Computed values

According to r2SCAN+rVV10, the reaction O-H* + MoOF4 → O-MoOF3* + HF on monoclinic ZrO₂(1̄11), hydroxylated (4.5 bridging OH per nm²) (cell footprint 1.33 nm²) has a d_TS(H–F) of the bond formed in the reaction of 1.03 Å, a d_TS(Mo–O) of the bond formed in the reaction of 1.91 Å, an O–H separation at the saddle point for the bond that breaks of 1.38 Å, a Mo–F separation at the saddle point for the bond that breaks of 2.27 Å, a lower bound on the imaginary frequency of the transition state of 228 cm-1 and a zero-point energy correction to the transition-state energy relative to the separated reactants of -0.04 eV.
According to r2SCAN+rVV10, the reaction F* + BuSH → SBu* + HF (BuSH = butanethiol) on amorphous HfO₂ bearing 6.7 fluorine atoms per square nanometer (cell footprint 1.19 nm²) (remark: one patch of a glass that a learned potential made; the slab has a lower form) has a d_TS(H–F) of the bond formed in the reaction of 0.94 Å, a d_TS(S–Hf) of the bond formed in the reaction of 2.88 Å, a H–S separation at the saddle point for the bond that breaks of 2.56 Å, a F–Hf separation at the saddle point for the bond that breaks of 2.32 Å, a lower bound on the imaginary frequency of the transition state of 244 cm-1 and a zero-point energy correction to the transition-state energy relative to the separated reactants of 0.08 eV.
According to r2SCAN+rVV10, the reaction F* + H* → HF (ligand's removal by adsorbed hydrogen; following HF → F* + H*) on Ir(111) clean surface (cell cross-section 1.02 nm² parallel to the surface) has a transition-state interatomic distance of the H–F bond made in the reaction of 1.31 Å, a TS bond length r(H–Ir), shortest of 3 bonds broken in the reaction of 1.78 Å, a TS bond length r(H–Ir), longest of 3 bonds broken in the reaction of 3.67 Å, a transition-state interatomic distance of the F–Ir bond broken in the reaction of 2.12 Å and a lower bound on the imaginary frequency of the transition state of 1040 cm-1.
According to r2SCAN+rVV10, the reaction O-H* + MoOF4 → O-MoOF3* + HF on amorphous Al₂O₃ surface with an OH density of 7.2 nm⁻² (cell footprint 1.11 nm²) (remark: one patch of a glass that a learned potential made; other bonds change too; the slab has a lower form) has a d_TS(H–F) of the bond formed in the reaction of 1.18 Å, a d_TS(Mo–O) of the bond formed in the reaction of 1.89 Å, an O–H separation at the saddle point for the bond that breaks of 1.19 Å, a Mo–F separation at the saddle point for the bond that breaks of 2.41 Å, a lower bound on the imaginary frequency of the transition state of 580 cm-1 and a zero-point energy correction to the transition-state energy relative to the separated reactants of -0.02 eV.
According to r2SCAN+rVV10, the reaction MoF5* + H2 → MoHF4* + HF on methylated amorphous SiO₂ model of SiOCH (2.8 × 10¹⁴ Si-CH₃/cm², 1.4 × 10¹⁴ OH/cm²) following chemisorption by O-H* + MoF₆ → O-MoF₅* + HF (cell footprint 1.45 nm²) (remark: one patch of a glass that a learned potential made; the slab may have a lower form) has a d_TS(H–F) of the bond formed in the reaction of 1.21 Å, a d_TS(Mo–H) of the bond formed in the reaction of 1.89 Å, a H-H distance at the transition state, for a bond that the reaction breaks of 0.95 Å, a Mo–F separation at the saddle point for the bond that breaks of 2.17 Å, a lower bound on the imaginary frequency of the transition state of 711 cm-1 and a zero-point energy correction to the transition-state energy relative to the separated reactants of 0.13 eV.
According to r2SCAN+rVV10, the reaction F* + H2 → H* + HF on TiN(111), with a full layer of F in the places of the next N (0.93 nm² cell) has a d_TS(H–F) of the bond formed in the reaction of 1.21 Å, a d_TS(H–Ti) of the bond formed in the reaction of 2.00 Å, a H-H distance at the transition state, for a bond that the reaction breaks of 0.93 Å, a smallest of the 3 scissile fluorine–titanium bond distances at the transition state of 2.04 Å, a longest fluorine–titanium distance in the transition state among the 3 such bonds broken in the reaction of 3.10 Å and a lower bound on the imaginary frequency of the transition state of 404 cm-1.